Calculated properties

We ran r2SCAN on HSE06 geometries on B on the Al site adjacent to Sc on the Al site in wurtzite aluminum nitride (P6_3mc) (charge +1, spin 1/2, about Cs symmetry, nucleus: Sc with 4 N at 2.03 to 2.12 Å, part of the defect, 3.01 Å from the atom with the most spin) (remark: transition-metal guests' couplings missed their lab check) and found that its a_iso(⁴⁵Sc) is 0.38 MHz and its (A_∥ − a_iso)/2 for the ⁴⁵Sc nucleus is 0.68 MHz.